Computed values

plasma-free ALD of Ru on Ru(10-11) with Ru(CH2=CHCH=CH2)(C6H5C2H5) dosed first and O2 second, doses: 10 Pa for 2 s then 100 Pa for 10 s, with 5 s purges, PhEt: ethylbenzene / a mean-field microkinetic model on optB88-vdW//rev-vdW-DF2 (worse than guessing on published processes) (remark: this model missed its lab check; the precursor already loosens a ligand as it lands; the model has no sink for the precursor's carbon, so any that stays limits growth; saturation is unsure, as dense layers rebuild the surface) / lowest temperature of the ALD window (scanned from 50 to 400 °C): 200 °C
thermal ALD of Pt on Pt(111) from Pt(CH3)3Cp, then N2H4, doses: 10 Pa for 2 s then 100 Pa for 10 s, with 5 s purges / a mean-field microkinetic model on r2SCAN+rVV10//rev-vdW-DF2 (worse than guessing on published processes) (remark: this model missed its lab check; the precursor already loosens a ligand as it lands; the model has no sink for the precursor's carbon, so any that stays limits growth; near this end, a gap in growth may be false, as a full layer can jam in the model) / lowest temperature of the ALD window (scanned from 50 to 400 °C): 325 °C
MoI4/Si2H6 thermal ALD of MoSi2 on Mo/Si-terminated tetragonal MoSi2(110), doses: 10 Pa for 2 s then 100 Pa for 10 s, with 5 s purges / a mean-field microkinetic model on optB88-vdW//rev-vdW-DF2 (worse than guessing on published processes) (remark: this model missed its lab check; growth from the precursor alone may be false; some by-products' volatility is assumed) / lowest temperature of the ALD window (scanned from 50 to 400 °C): 300 °C / highest temperature of the ALD window (scanned from 50 to 400 °C): 400 °C